Calculated properties

At the r²SCAN ΔSCF on r²SCAN+rVV10 geometries level, a surface Ti atom (bonded to 6 Si, and to N of the adsorbate; 0.1 Å below the adsorbate-free surface's top heavy atom) beside adsorbed atomic N on clean (001) face of TiSi2 in the C54 structure (coverage 0.64 per nm²) (remark: its lab check passed, but had no case like this; the thin slab distorts; the surface is metastable, as it has a lower form; its calibration, in a metal, may not carry over) shows an EB(Ti 2p3/2) (EF = 0, calibrated to one experimental line) of 453.88 eV.
According to r²SCAN+rVV10, P21/c Hf0.5Zr0.5O2 with 6.25% of the cations replaced by Sr, charge-balanced by O vacancies at 3.12% site concentration (stress-free, one quasi-random Hf15Zr15Sr2O62 cell) has an effective coordination of O atoms of 3.3 and a mean O bond length of 2.133 angstrom.
At the r²SCAN level, an O atom (bonded to 1 In, 1 Ga and 1 Zn at 1.83 to 2.13 Å) in amorphous phase of In-Ga-Zn-O with 1:3:2 cation stoichiometry (defect-free, quenched sample 7) (remark: such values missed their lab check; a learned potential made the glass) shows a ¹⁷O QCC (C_Q) of 4.76 MHz and a η (EFG) of 0.87.
At the binary-encounter-Bethe (BEB) theory on Hartree-Fock orbitals with an ωB97M-V threshold level, gaseous PH2(NMe2) (name: (dimethylamino)phosphine) (remark: not checked against measurements) shows a k_ion (Maxwellian electrons, kBT = 2 eV) of 4.4e-16 m³/s, a k_ion (Maxwellian electrons, kBT = 3 eV) of 3e-15 m³/s, a k_ion (Maxwellian electrons, kBT = 5 eV) of 1.7e-14 m³/s and a k_ion (Maxwellian electrons, kBT = 10 eV) of 8.5e-14 m³/s.
According to LAK on r²SCAN geometries, a Ga atom (bonded to 4 O at 1.82 to 1.88 Å) (the higher in coupling of 2 such) in amorphous phase of In-Ga-Zn-O with 1:1:4 cation stoichiometry (defect-free, quenched sample 4) (remark: such values missed their lab check; a learned potential made the glass) has a ⁷¹Ga C_Q of 13.2 MHz.
According to DLPNO-CCSD(T)/CBS//B3LYP-D4 plus ωB97M-V/SMD solvation, the aqueous cleavage of the Si-N bond of Si(OH)3-NH2 (a cluster model of silicon nitride) by water (helped by NH4⁺) (3 further explicit waters, etchant at 1 mol/L, an alternative to the lowest path found, associative path) (remark: this method missed its lab check; a structure keeps a stray imaginary mode; ωB97M-V's Si-N barriers are far below those from measured etch rates) has a largest free energy barrier at 25 °C measured from the reactants or any preceding minimum of 52.9 kJ/mol.
According to scalar-relativistic r²SCAN, the Ru + Cd system (two neutral atoms in free space) (lowest electronic state found, spin-unrestricted) has a net unpaired electron count at an internuclear distance of 2.6 Å of 4.
According to r²SCAN, Se on Pt's site at the coherent twin boundary on (111) in Pt (space group Fm-3m) has a selenium Bader net charge at the nearest site to the fault plane of 0.26 e, a nearest-neighbour distance of Se at the site closest to the fault plane of 2.516 angstrom, a QTAIM charge of Se at a site remote from the fault of 0.27 e, a dNN(Se) far from the fault of 2.513 angstrom and a relaxation volume at a bulk-like site far from the fault plane of 3.8 Å3.
At the HSE level, Cu7Cd4As (space group Pnnm) (r2SCAN structure, axes c < a < b) shows a ⟨vF⟩ of 7.37 ×10⁵ m/s.
According to r²SCAN+rVV10, a free-standing (112) slab of tetragonal (P42/nmc) HfO2 with 8 cation layers (indexed on a 3.6 × 3.6 × 5.2 Å cell, with 1 HCl taken up on each face per 36 Å² cell) (remark: not checked against measurements) has an energy of the parent bulk crystal relative to the bulk monoclinic (P21/c) phase of 127.8 meV per cation.
At the transition-state theory on r²SCAN+rVV10 level, the reaction AlMe2(OiPr) → AlMe(OiPr)* + Me* (AlMe2(OiPr) = isopropoxodimethylaluminium) at a full inhibitor layer of acetic acid (bound by AcOH → C2H3O2* + ½ H2; 7.6 per nm²), less one molecule per cell, on clean Ru(0001) surface (1.57 nm² cell, gas at 10 Pa) (remark: not checked against measurements; from a constrained structure, not a true saddle; the product can fall back, so it assumes a further step that takes 1 s; with estimated vibrations) shows a common logarithm of the net per-site reaction rate in s⁻¹ at 150 °C, competition from other reactions ignored of 2.0, a common logarithm of the net per-site reaction rate in s⁻¹ at 250 °C, competition from other reactions ignored of 1.1 and a common logarithm of the net per-site reaction rate in s⁻¹ at 350 °C, competition from other reactions ignored of -0.5.
According to HSE, H on Se's site in free-standing monolayer 2H-WSe2 (remark: a lower bound, as the guest's own compounds aren't counted; not checked against measurements) has an E_f (q = 0, W-rich, μ_H from H2 gas) of 1.66 eV and an E_f (q = 0, Se-rich, μ_H from H2 gas) of 2.64 eV.
According to transition-state theory on optB88-vdW//r²SCAN+rVV10, the reaction N-H* + Ru(EtCp)(dmpd) → N-Ru(dmpd)* + EtCpH (Ru(EtCp)(dmpd) = (2,4-dimethylpentadienyl)(ethylcyclopentadienyl)ruthenium) at a full inhibitor layer of acetic acid (bound by AcOH + NH2* → C2H3O2* + NH3; 4.3 per nm²) on a-Si3N4 surface bearing 4.3 NH2 groups and 4.3 NH groups per nm² (1.16 nm² cell, gas at 10 Pa) (remark: not checked against measurements; a spectator ligand has slipped on or left its metal; its edge-sharing tetrahedra may be unusually reactive; one patch of a glass that a learned potential made; the slab has a lower form; with estimated vibrations) has a log10(k/s⁻¹) from the adsorbed state at 250 °C of -19.0.
According to r²SCAN ΔSCF on r²SCAN+rVV10 geometries, a surface Ru atom (bonded to 6 Al and 4 Ru, and to O of the adsorbate; level with the adsorbate-free surface's top heavy atom) beside reacted NO (split into N (on Al and Ru) and O (on Al and Ru)) on clean RuAl(110) (coverage 1.00 per nm²) (remark: its lab check passed, but had no case like this; its calibration, in a metal, may not carry over; other products may be lower) has an EB(Ru 3d5/2) (EF = 0, calibrated to one experimental line) of 278.68 eV.
At the r²SCAN level, an In atom (bonded to 6 O; to 5 O without the defect; 2.55 Å from the defect) at interstitial H (charge -1; as a hydroxyl; nearest metals Ga at 2.5 Å, In at 2.6 Å, Ga at 2.6 Å, In at 2.8 Å and Ga at 2.9 Å) in amorphous In-Ga oxide (In:Ga = 1:2) (remark: such values missed their lab check, which had only other elements; a learned potential made the glass; metals trap two of the electrons, and in HSE06 such forms are almost never as stable as charge +1; includes a lasting rearrangement of the glass) shows a QCC C_Q for In-115 of 182 MHz and a η (EFG) of 0.57.
At the r²SCAN-D4//ωB97X-D3(BJ) level, the electron-induced dipolar dissociation of gaseous CH2SH into H⁻ and H2CS⁺ (parent molecule: sulfanylmethyl radical) (remark: not checked against measurements) shows a thermochemical onset at 0 K of 10.55 eV.
At the DD-r²SCAN level, the fluorine–phosphorus complex (F_i–P_N) in α-GaN (in its lowest form at each charge) (remark: not checked against measurements) shows a trace of the relaxation volume tensor for q = +3, EF at the VBM of 25.7 Å3, a relaxation volume (charge state +3, electron reservoir at the CBM) of 43.8 Å3, a slope of defect formation energy vs. (001) biaxial tensile strain, charge state +3, Fermi level at VBM of -686 meV/%, a strain derivative of the defect formation energy for uniaxial stress along [100] (tensile strain positive), charge state +3, EF at the VBM, minimum over defect orientations of -306 meV/% and a max. dE_f/dε over orientations (uniaxial stress ∥ [100], tensile ε > 0, q = +3, EF = E_VBM) of -191 meV/%.
According to LAK ΔSCF on r²SCAN geometries, an O atom (neighbours Ga at 1.86 Å (which has 4 O), In at 2.16 Å (5 O), In at 2.26 Å (6 O); 2.71 Å from the defect) at an O vacancy holding one H (charge -1; as H on metal; the missing O was bonded to 2 In and 2 Ga; nearest metals Ga at 2.0 Å, In at 2.2 Å, In at 2.4 Å, Ga at 2.5 Å and Ga at 3.3 Å) in In-Ga-O in the amorphous phase (In:Ga at. ratio 3:1) (remark: not checked against measurements; a learned potential made the glass; it may ionize in a larger cell; metals trap two of the electrons, and in HSE06 such forms are almost never as stable as charge +1; includes a lasting rearrangement of the glass; without the cell's charged background, about 0.2 eV higher per unit of positive charge) has an EB(O 1s) − ⟨EB(O 1s, defect-free film)⟩ of 0.51 eV.
At the LAK on r²SCAN geometries level, an O atom (bonded to 1 In and 4 Zn at 1.95 to 2.27 Å) in In-Zn-O in the amorphous phase (In:Zn at. ratio 1:3) (defect-free, quenched sample 4) (remark: such values missed their lab check; a learned potential made the glass) shows a ¹⁷O QCC (C_Q) of 1.18 MHz.
At the GGA-PBEsol level, P substituting for Ni at the Σ3 (111)[1-10] symmetric tilt grain boundary in NiAl with the CsCl structure (one solute atom per 0.57 nm²) (remark: not checked against measurements) shows an effect of solute on work of separation, per solute atom, Rice-Wang (positive = cohesion-enhancing, negative = embrittling), ground-state solute site on either fracture surface of -1.97 eV.
According to r²SCAN, Si-for-Ni substitution at the (111) twin interface in MnP-type NiSi (substituting for Ni 2.5 Å from the boundary plane, one antisite atom per 1.14 nm²) (remark: not checked against measurements) has a segregation energy E_seg (zero: solute substituting in bulk NiSi, negative: bound) of -0.42 eV.
At the HSE06-D3(BJ)//r²SCAN+rVV10 level, the reaction Si2H6(g) → SiH3* + SiH3* (dissociative adsorption) at the two atoms of the upper terrace's last dimer (bare Si and bare Si) on stepped Si(001)-(2×1) with rebonded SB steps, H-terminated except at the reaction site (4.73 nm² cell) (remark: r2SCAN+rVV10 missed its lab check on barriers) shows an Ea (relative to the adsorbed state) of 0.54 eV, a transition state energy with respect to the isolated reactants of 0.03 eV, a barrier for the reverse reaction of 2.74 eV and an Ea,overall (largest energy increase from any state to a later one) of 0.54 eV.
According to r²SCAN, the symmetric tilt grain boundary on the (114) plane about the [1-10] axis in MoSi2 (C11b structure) (remark: not checked against measurements) has a grain boundary energy of 1.928 J/m² and an interfacial excess volume per unit area of 0.18 angstrom.
According to ωB97M-V/SMD//B3LYP-D4, Si–O scission (cluster: Si(CH3)2F-OSiH3, model for: low-k OSG, etchant: aq. OH⁻) (3 further explicit waters, etchant at 1 mol/L, associative path) (remark: this method missed its lab check) has a ΔGRC relative to isolated reactants (T = 25 °C) of 37.8 kJ/mol, a free energy of the Si–O bond-forming transition state TS1 relative to the isolated reactants at 25 °C of 49.1 kJ/mol, a Gibbs energy of the addition intermediate at 25 °C measured from the isolated reactants of 19.4 kJ/mol, a Gibbs free energy change ΔG on going from the separated reactants to the second TS (Si–O scission) at 25 °C of 27.7 kJ/mol and a G_rel of the product complex (25 °C, reference: infinitely separated reactants) of -4.1 kJ/mol.
According to transition-state theory on rev-vdW-DF2//r²SCAN+rVV10, the reaction Hf(NMe2)4 → C8H23HfN4* + H* (by C-H scission; Hf(NMe2)4 = tetrakis(dimethylamido)hafnium) at a full inhibitor layer of chlorotrimethylsilane (bound by SiMe3Cl → SiC3H9* + Cl*; 2.0 per nm²) on clean W(110) surface (1.48 nm² cell, gas at 10 Pa) (remark: not checked against measurements; a product has no bond to the surface, and might desorb; the inhibitors move aside, over an unknown barrier; with estimated vibrations) has a log10(k_rev/s⁻¹) at 250 °C of 10.1.
According to r²SCAN on r²SCAN+rVV10 geometries, the reaction Si-O + H2 → Si-H + H-O of one molecule with one Si-O bond in Si22C22O33H66 model of organosilicate glass (SiCOH) with a methyl-to-silicon ratio of 1 (at one 1.63 Å bond picked for a low product, with the attacked Si bonded to 3 O and 1 C, and the leaving O to 2 Si at an angle of 135° to the bond) (remark: not checked against measurements; the glass is a bond-switching model) has a pre-reaction complex (PRC) formation energy from the free gas molecule and the empty glass host of 0.34 eV.
According to DD-r²SCAN, a silver substitutional on gallium (Ag_Ga) in β-Ga2O3 (on the Ga site with 6 O neighbours at a mean 2.00 Å, net spin 0 μB at charge +2 and 1 μB at charge +1) has a (+/2+) level relative to the valence band maximum of 0.80 eV and a (+/2+) level's depth below the conduction band minimum of 4.74 eV.
According to PBEsol + Boltzmann transport with a constant mean free path, LuNiB4 (space group Pbam) (r2SCAN structure, axes c < a < b) (remark: the same calculation in r2SCAN missed its lab check; the mean Hall coefficient's sign depends on the scattering that is assumed; so anisotropic that a polycrystal's value can lie far from the mean) has an ordinary Hall coefficient for B ∥ a and ωcτ ≪ 1 at 295 K (RH < 0 for electrons) of -2.84 ×10⁻¹⁰ m³/C, a low-field Hall coefficient R0 for H ∥ b at T = 295 K of -3.40 ×10⁻¹⁰ m³/C, a low-field ordinary Hall coeff. (295 K, B ∥ c, n-type negative) of 4.13 ×10⁻¹⁰ m³/C and an orientationally averaged weak-field ordinary Hall coefficient at 295 K of -0.704 ×10⁻¹⁰ m³/C.
According to RPBE//rev-vdW-DF2, N2H4* → NH2NH* + H* on Rh(111) precovered with 3.0 CH2CHCH2/nm² (1.01 nm² cell) (remark: not checked against measurements) has a reaction energy at infinite separation of the adsorbed species of -0.10 eV.
At the HSE level, interstitial O near the interface of amorphous Al2O3 on amorphous InGaZn4O7 (5.4 Å into the amorphous Al2O3 from interface 2, bonded to 1 O at charge +2, bonded to 4 Al at charge -2) (remark: one site in one model; the glass itself may hold the carrier; the defect moves or rebonds away from this site; not converged with the cell's size; its depth differs with its charge; this method missed its lab check) shows a (0/-2) charge transition level above the a-InGaZn4O7 VBM of 1.96 eV, an E_CBM(a-InGaZn4O7) − ε(0/-2) of 0.51 eV, a (0/-2) charge transition level above the a-Al2O3 VBM of 1.76 eV and an E_CBM(a-Al2O3) − ε(0/-2) of 3.68 eV.
According to B3LYP-D4/C-PCM, the aqueous cleavage of the Si-H bond of Si(SiH3)3-H (a cluster model of silicon) by two HF (3 further explicit waters, etchant at 1 mol/L, its parts already together, direct path with no adduct) (remark: this method missed its lab check) has a free energy difference at 25 °C between the two points that fix the ωB97M-V barrier (upper minus lower) of 117.4 kJ/mol.
At the LDA level, wurtzite GaN with La on 8.33% of the cation sites ((0001) film at -2% biaxial strain, one quasi-random Ga44La4N48 cell) (remark: the same calculation in HSE06 missed its lab check) shows a calculated energy gap (counting any defect levels) of 1.7 eV.